Calculated properties

Compound, Space group, System, Functional, Remark, Result
monoclinic gallium oxide, -, "defect pair of hydrogen at an interstitial site and a native oxygen interstitial, net magnetization 1 μB (q = 0), 0 μB (q = -1), metastable geometry for q = -1", HSE06, one charge is never the lowest (negative U); such energies were too low in their lab check, vertical electron photoionization energy of the defect in charge state -1 3.47 eV
hexagonal lanthanum oxide, P-3m1, "fluorine-on-oxygen substitution, 6-fold La-coordinated O site, mean distance 2.73 Å, total magnetic moment 1 μB for q = 0 and 0 μB for q = -1, metastable configuration for q = -1", r²SCAN, one charge would lose its carrier to a band; such energies were too low in their lab check, vertical electron photoionization energy of the defect in charge state -1 0.50 eV
beta-Si3N4, P63/m, "Ge on Si's site next to P on Si's site, net spin 1 μB at charge 0 and 0 μB at charge -1, in a metastable form at charge 0", r²SCAN, one charge is never the lowest (negative U); it has rearranged away from the named sites; such energies were too low in their lab check, vertical electron photoionization energy of the defect in charge state -1 4.41 eV; classical (Franck-Condon) emission energy for radiative hole capture at charge -1 0.58 eV
InGaZnO4, P2/m, "Al on Zn's site next to interstitial O, with its cations ordered, net spin 1 μB at charge 0 and 0 μB at charge -1", HISS, one charge is never the lowest (negative U); such values missed their lab check, vertical electron photoionization energy of the defect in charge state -1 3.30 eV; classical (Franck-Condon) emission energy for radiative hole capture at charge -1 0.74 eV
bixbyite indium oxide, -, "palladium-on-indium substitution, In site surrounded by 6 O atoms averaging 2.18 Å away, m_tot(q = +1) = 0 μB, m_tot(q = 0) = 1 μB", HISS, such values missed their lab check, vertical electron photoionization energy of the defect in charge state 0 2.42 eV
rutile titanium dioxide, -, "rhodium-on-titanium substitution, total magnetic moment 3 μB for q = +2 and 2 μB for q = +1", DD-r²SCAN, depends on the cell's size; the host also self-traps holes; such values missed their lab check, E_abs for hole photoemission to the valence band from q = +2 (vertical) 1.33 eV
low quartz (silica), -, "defect pair of a tin-on-silicon substitution and a vacant silicon site, total magnetic moment 0 μB for q = -2 and 1 μB for q = -3", HISS, the same atoms are lower as another defect; a lower electronic state was found; it has rearranged away from the named sites; one charge is never the lowest (negative U); an unsure charge correction; such values missed their lab check, vertical electron photoionization energy of the defect in charge state -3 7.45 eV; classical (Franck-Condon) emission energy for radiative hole capture at charge -3 1.53 eV
sapphire (alumina), -, "indium-on-aluminum substitution, total magnetic moment 1 μB for q = -1 and 0 μB for q = -2", DD-r²SCAN, one charge is never the lowest (negative U); such values missed their lab check, vertical electron photoionization energy of the defect in charge state -2 3.02 eV; classical (Franck-Condon) emission energy for radiative hole capture at charge -2 7.12 eV; E_abs for hole photoemission to the valence band from q = -1 (vertical) 10.13 eV
zirconium silicate, I4_1/amd, "phosphorus-on-silicon substitution, net magnetization 1 μB (q = -2), 0 μB (q = -3), metastable geometry for q = -3", HSE06, one charge is never the lowest (negative U); such energies were too low in their lab check, vertical electron photoionization energy of the defect in charge state -3 1.55 eV; classical (Franck-Condon) emission energy for radiative hole capture at charge -3 4.91 eV
β-silicon carbide, -, "vanadium-on-silicon substitution, total magnetic moment 1 μB for q = 0 and 2 μB for q = -1", HSE06, such energies were too low in their lab check, vertical electron photoionization energy of the defect in charge state -1 0.53 eV; classical (Franck-Condon) emission energy for radiative hole capture at charge -1 1.70 eV
monoclinic hafnium oxide, P2_1/c, "defect pair of a calcium-on-hafnium substitution and a vacant oxygen site, 3-fold Hf-coordinated O site, mean distance 2.08 Å, total magnetic moment 1 μB for q = -1 and 0 μB for q = -2, metastable configuration for q = -2", HISS, such values missed their lab check, vertical electron photoionization energy of the defect in charge state -2 1.94 eV
rutile tin dioxide, -, "vacant oxygen site, total magnetic moment 1 μB for q = +1 and 0 μB for q = 0", HSE06, such energies were too low in their lab check, vertical electron photoionization energy of the defect in charge state 0 1.33 eV; classical (Franck-Condon) emission energy for radiative hole capture at charge 0 1.54 eV
silicon, -, "defect pair of a substitutional aluminum dopant and a substitutional tellurium dopant, total magnetic moment 0 μB for q = +1 and 1 μB for q = 0", HSE06, depends on the cell's size; such energies were too low in their lab check, vertical electron photoionization energy of the defect in charge state 0 0.10 eV; classical (Franck-Condon) emission energy for radiative hole capture at charge 0 1.04 eV; E_abs for hole photoemission to the valence band from q = +1 (vertical) 1.09 eV
HfZrO4, Pc, "Al on Zr's site, net spin 2 μB at charge +1 and 1 μB at charge 0", DD-r²SCAN, the same atoms are lower as another defect; the host also self-traps holes; such values missed their lab check, E_abs for hole photoemission to the valence band from q = +1 (vertical) 2.32 eV
h-boron nitride, P6_3/mmc, "antisite nitrogen on the boron sublattice, total magnetic moment 0 μB for q = 0 and 1 μB for q = -1", r²SCAN, the same atoms are lower as another defect; such energies were too low in their lab check, vertical electron photoionization energy of the defect in charge state -1 2.35 eV; classical (Franck-Condon) emission energy for radiative hole capture at charge -1 2.44 eV
cubic yttrium oxide, -, "germanium-on-yttrium substitution, Y site surrounded by 6 O atoms averaging 2.28 Å away, m_tot(q = -2) = 1 μB, m_tot(q = -3) = 0 μB", HSE06, such energies were too low in their lab check, vertical electron photoionization energy of the defect in charge state -3 1.30 eV
aluminum nitride, -, "native nitrogen interstitial, total magnetic moment 1 μB for q = -2 and 0 μB for q = -3", HSE06, one charge is never the lowest (negative U); such energies were too low in their lab check, vertical electron photoionization energy of the defect in charge state -3 2.80 eV; classical (Franck-Condon) emission energy for radiative hole capture at charge -3 2.80 eV
cadmium telluride, -, "osmium-on-cadmium substitution, total magnetic moment 2 μB for q = 0 and 3 μB for q = -1", r²SCAN, the spin is unsure; such energies were too low in their lab check, vertical electron photoionization energy of the defect in charge state -1 0.22 eV; classical (Franck-Condon) emission energy for radiative hole capture at charge -1 0.95 eV
gallium nitride, -, "defect pair of a lithium-on-gallium substitution and fluorine at an interstitial site, total magnetic moment 1 μB for q = -2 and 0 μB for q = -3", DD-r²SCAN, the pair isn't bound at some charges; such values missed their lab check, vertical electron photoionization energy of the defect in charge state -3 2.07 eV; classical (Franck-Condon) emission energy for radiative hole capture at charge -3 1.63 eV
monoclinic ZrO2, P21/c, "Fe on Zr's site, net spin 4 μB at charge 0 and 5 μB at charge -1", r²SCAN, the spin is unsure; the host also self-traps holes; such energies were too low in their lab check, E_abs for hole photoemission to the valence band from q = 0 (vertical) 1.84 eV